m-LaVO₄, holes by HSE06 with spin–orbit coupling => Seebeck coefficient (1e+18 cm⁻³ doping, 600 K) 758 uV/K, Seebeck coefficient (1e+19 cm⁻³ doping, 600 K) 560 uV/K, Seebeck coefficient (1e+20 cm⁻³ doping, 600 K) 362 uV/K, Seebeck coefficient (1e+21 cm⁻³ doping, 600 K) 173 uV/K
rhombohedral CsTbS₂ [R-3m], electron transport by r²SCAN with spin–orbit coupling => Seebeck coefficient (1e+18 cm⁻³ doping, 600 K) -604 uV/K, Seebeck coefficient (1e+19 cm⁻³ doping, 600 K) -407 uV/K, Seebeck coefficient (1e+20 cm⁻³ doping, 600 K) -216 uV/K, Seebeck coefficient (1e+21 cm⁻³ doping, 600 K) -71 uV/K
orthorhombic Rb₂Pd(NO₂)₂Cl₂ [Cmce], holes by r²SCAN with spin–orbit coupling => Seebeck coefficient (1e+18 cm⁻³ doping, 600 K) 755 uV/K, Seebeck coefficient (1e+19 cm⁻³ doping, 600 K) 556 uV/K, Seebeck coefficient (1e+20 cm⁻³ doping, 600 K) 357 uV/K, Seebeck coefficient (1e+21 cm⁻³ doping, 600 K) 148 uV/K
monoclinic SnTeSe₄ [C2/m], electron transport by HSE06 with spin–orbit coupling => Seebeck coefficient (1e+18 cm⁻³ doping, 600 K) -381 uV/K, Seebeck coefficient (1e+19 cm⁻³ doping, 600 K) -362 uV/K, Seebeck coefficient (1e+20 cm⁻³ doping, 600 K) -187 uV/K, Seebeck coefficient (1e+21 cm⁻³ doping, 600 K) -58 uV/K
orthorhombic SrO₂ [Pnma], holes by r²SCAN with spin–orbit coupling => Seebeck coefficient (1e+18 cm⁻³ doping, 600 K) 802 uV/K, Seebeck coefficient (1e+19 cm⁻³ doping, 600 K) 604 uV/K, Seebeck coefficient (1e+20 cm⁻³ doping, 600 K) 407 uV/K, Seebeck coefficient (1e+21 cm⁻³ doping, 600 K) 219 uV/K
Li2CeP2 [P-3m1], holes by r²SCAN with spin–orbit coupling (remark: The undoped crystal's own electrons and holes change the coefficient by 10 μV/K or more up to 10¹⁸ per cm³ at 600 K and up to 10¹⁹ at 900 K, and the second set's often at heavier doping and lower temperature too. Those values hang on the gap, and on giving electrons and holes the same relaxation time. r2SCAN usually makes a gap too narrow. HSE06 gives these bands a gap of 1.36 eV) => Seebeck coefficient (1e+18 cm⁻³ doping, 600 K) 775 uV/K, Seebeck coefficient (1e+19 cm⁻³ doping, 600 K) 628 uV/K, Seebeck coefficient (1e+20 cm⁻³ doping, 600 K) 431 uV/K, Seebeck coefficient (1e+21 cm⁻³ doping, 600 K) 238 uV/K
hexagonal BaZnOTe [P6₃mc], electron transport by HSE06 with spin–orbit coupling => Seebeck coefficient (1e+18 cm⁻³ doping, 600 K) -473 uV/K, Seebeck coefficient (1e+19 cm⁻³ doping, 600 K) -286 uV/K, Seebeck coefficient (1e+20 cm⁻³ doping, 600 K) -141 uV/K, Seebeck coefficient (1e+21 cm⁻³ doping, 600 K) -72 uV/K
monoclinic C₆H₁₅NO₈ [P2₁], holes by r²SCAN with spin–orbit coupling (remark: The holes are so heavy that they may hop rather than move in bands, which the calculation assumes) => Seebeck coefficient (1e+18 cm⁻³ doping, 600 K) 796 uV/K, Seebeck coefficient (1e+19 cm⁻³ doping, 600 K) 597 uV/K, Seebeck coefficient (1e+20 cm⁻³ doping, 600 K) 398 uV/K, Seebeck coefficient (1e+21 cm⁻³ doping, 600 K) 196 uV/K
MgGaAlSe4 [I-4], electrons by r²SCAN with spin–orbit coupling => Seebeck coefficient (1e+18 cm⁻³ doping, 600 K) -423 uV/K, Seebeck coefficient (1e+19 cm⁻³ doping, 600 K) -236 uV/K, Seebeck coefficient (1e+20 cm⁻³ doping, 600 K) -121 uV/K, Seebeck coefficient (1e+21 cm⁻³ doping, 600 K) -69 uV/K
triclinic BiGeF₅ [P1], electron transport by HSE06 with spin–orbit coupling => Seebeck coefficient (1e+18 cm⁻³ doping, 600 K) -695 uV/K, Seebeck coefficient (1e+19 cm⁻³ doping, 600 K) -497 uV/K, Seebeck coefficient (1e+20 cm⁻³ doping, 600 K) -300 uV/K, Seebeck coefficient (1e+21 cm⁻³ doping, 600 K) -112 uV/K
trigonal GaGeSb [P-3m1], holes by r²SCAN with spin–orbit coupling (remark: The undoped crystal's own electrons and holes change the coefficient by 10 μV/K or more up to 10²⁰ per cm³ at 300 K, up to 10²⁰ at 600 K and up to 10²⁰ at 900 K, and the second set's often at heavier doping and lower temperature too. Those values hang on the overlap, and on giving electrons and holes the same relaxation time. r2SCAN can close a real gap. HSE06 gives these bands no gap) => Seebeck coefficient (1e+18 cm⁻³ doping, 600 K) 1 uV/K, Seebeck coefficient (1e+19 cm⁻³ doping, 600 K) 3 uV/K, Seebeck coefficient (1e+20 cm⁻³ doping, 600 K) 28 uV/K, Seebeck coefficient (1e+21 cm⁻³ doping, 600 K) 50 uV/K
rhombohedral RbBiF₆ [R-3], holes by r²SCAN with spin–orbit coupling (remark: The holes are so heavy that they may hop rather than move in bands, which the calculation assumes) => Seebeck coefficient (1e+18 cm⁻³ doping, 600 K) 931 uV/K, Seebeck coefficient (1e+19 cm⁻³ doping, 600 K) 732 uV/K, Seebeck coefficient (1e+20 cm⁻³ doping, 600 K) 534 uV/K, Seebeck coefficient (1e+21 cm⁻³ doping, 600 K) 336 uV/K
orthorhombic TaNiTe₅ [Cmcm], holes by r²SCAN with spin–orbit coupling (remark: The undoped crystal's own electrons and holes change the coefficient by 10 μV/K or more up to 10²¹ per cm³ at 300 K, up to 10²¹ at 600 K and up to 10²¹ at 900 K, and the second set's often at heavier doping and lower temperature too. Those values, of which some even have their sign reversed, hang on the overlap, and on giving electrons and holes the same relaxation time. r2SCAN can close a real gap. HSE06 gives these bands no gap) => Seebeck coefficient (1e+18 cm⁻³ doping, 600 K) -2 uV/K, Seebeck coefficient (1e+19 cm⁻³ doping, 600 K) -2 uV/K, Seebeck coefficient (1e+20 cm⁻³ doping, 600 K) -2 uV/K, Seebeck coefficient (1e+21 cm⁻³ doping, 600 K) -2 uV/K
triclinic K₂ZnSb(SH)S₃ [P-1], electron transport by HSE06 with spin–orbit coupling => Seebeck coefficient (1e+18 cm⁻³ doping, 600 K) -670 uV/K, Seebeck coefficient (1e+19 cm⁻³ doping, 600 K) -472 uV/K, Seebeck coefficient (1e+20 cm⁻³ doping, 600 K) -280 uV/K, Seebeck coefficient (1e+21 cm⁻³ doping, 600 K) -108 uV/K
monoclinic AgSc(SeO₄)₂ [C2/m], electron transport by HSE06 with spin–orbit coupling => Seebeck coefficient (1e+18 cm⁻³ doping, 600 K) -518 uV/K, Seebeck coefficient (1e+19 cm⁻³ doping, 600 K) -324 uV/K, Seebeck coefficient (1e+20 cm⁻³ doping, 600 K) -160 uV/K, Seebeck coefficient (1e+21 cm⁻³ doping, 600 K) -75 uV/K
monoclinic LuNbO₄ [P2/c], holes by r²SCAN with spin–orbit coupling => Seebeck coefficient (1e+18 cm⁻³ doping, 600 K) 754 uV/K, Seebeck coefficient (1e+19 cm⁻³ doping, 600 K) 556 uV/K, Seebeck coefficient (1e+20 cm⁻³ doping, 600 K) 361 uV/K, Seebeck coefficient (1e+21 cm⁻³ doping, 600 K) 190 uV/K
BaAuP [P63/mmc], electrons by r²SCAN with spin–orbit coupling (remark: The undoped crystal's own electrons and holes change the coefficient by 10 μV/K or more up to 10²⁰ per cm³ at 300 K, up to 10²⁰ at 600 K and up to 10²¹ at 900 K, and the second set's often at heavier doping and lower temperature too. Those values hang on the overlap, and on giving electrons and holes the same relaxation time. r2SCAN can close a real gap) => Seebeck coefficient (1e+18 cm⁻³ doping, 600 K) -35 uV/K, Seebeck coefficient (1e+19 cm⁻³ doping, 600 K) -37 uV/K, Seebeck coefficient (1e+20 cm⁻³ doping, 600 K) -50 uV/K, Seebeck coefficient (1e+21 cm⁻³ doping, 600 K) -58 uV/K
tetragonal Ag₂GeP₂ [I-42d], holes by HSE06 with spin–orbit coupling => Seebeck coefficient (1e+18 cm⁻³ doping, 600 K) 80 uV/K, Seebeck coefficient (1e+19 cm⁻³ doping, 600 K) 183 uV/K, Seebeck coefficient (1e+20 cm⁻³ doping, 600 K) 70 uV/K
Ru2VGa [Fm-3m], holes by r²SCAN with spin–orbit coupling (remark: The undoped crystal's own electrons and holes change the coefficient by 10 μV/K or more up to 10²¹ per cm³ at 300 K, up to 10²¹ at 600 K and up to 10²¹ at 900 K, and the second set's often at heavier doping and lower temperature too. Those values hang on the overlap, and on giving electrons and holes the same relaxation time. HSE06 gives these bands no gap) => Seebeck coefficient (1e+18 cm⁻³ doping, 600 K) 2 uV/K, Seebeck coefficient (1e+19 cm⁻³ doping, 600 K) 2 uV/K, Seebeck coefficient (1e+20 cm⁻³ doping, 600 K) 3 uV/K, Seebeck coefficient (1e+21 cm⁻³ doping, 600 K) 10 uV/K
cubic BiRhSe [P2₁3], electron transport by r²SCAN with spin–orbit coupling (remark: The undoped crystal's own electrons and holes change the coefficient by 10 μV/K or more up to 10¹⁸ per cm³ at 300 K, up to 10²⁰ at 600 K and up to 10²⁰ at 900 K, and the second set's often at heavier doping and lower temperature too. Those values, of which some even have their sign reversed, hang on the gap, and on giving electrons and holes the same relaxation time. r2SCAN usually makes a gap too narrow. HSE06 gives these bands a gap of 0.54 eV) => Seebeck coefficient (1e+18 cm⁻³ doping, 600 K) 89 uV/K, Seebeck coefficient (1e+19 cm⁻³ doping, 600 K) -99 uV/K, Seebeck coefficient (1e+20 cm⁻³ doping, 600 K) -313 uV/K, Seebeck coefficient (1e+21 cm⁻³ doping, 600 K) -146 uV/K
rhombohedral Ba₃SrY₂Sb₂O₁₂ [R3], electron transport by r²SCAN with spin–orbit coupling => Seebeck coefficient (1e+18 cm⁻³ doping, 600 K) -519 uV/K, Seebeck coefficient (1e+19 cm⁻³ doping, 600 K) -327 uV/K, Seebeck coefficient (1e+20 cm⁻³ doping, 600 K) -178 uV/K, Seebeck coefficient (1e+21 cm⁻³ doping, 600 K) -75 uV/K
monoclinic BaBiBS₄ [C2/m], holes by HSE06 with spin–orbit coupling => Seebeck coefficient (1e+18 cm⁻³ doping, 600 K) 623 uV/K, Seebeck coefficient (1e+19 cm⁻³ doping, 600 K) 426 uV/K, Seebeck coefficient (1e+20 cm⁻³ doping, 600 K) 236 uV/K, Seebeck coefficient (1e+21 cm⁻³ doping, 600 K) 86 uV/K
monoclinic NaAu(SO₄)₂ [P2₁/c], holes by r²SCAN with spin–orbit coupling (remark: The holes are so heavy that they may hop rather than move in bands, which the calculation assumes) => Seebeck coefficient (1e+18 cm⁻³ doping, 600 K) 788 uV/K, Seebeck coefficient (1e+19 cm⁻³ doping, 600 K) 590 uV/K, Seebeck coefficient (1e+20 cm⁻³ doping, 600 K) 392 uV/K, Seebeck coefficient (1e+21 cm⁻³ doping, 600 K) 196 uV/K
orthorhombic SrSnO₃ [Pnma], electron transport by r²SCAN with spin–orbit coupling => Seebeck coefficient (1e+18 cm⁻³ doping, 600 K) -453 uV/K, Seebeck coefficient (1e+19 cm⁻³ doping, 600 K) -259 uV/K, Seebeck coefficient (1e+20 cm⁻³ doping, 600 K) -97 uV/K